r²SCAN run on Ag2ZnSiTe4 (I-4), on the lattice of Ag2ZnTiTe4 finished: lowest optical-branch frequency at the BZ center (negative for an imaginary mode) = 31.70 cm^-1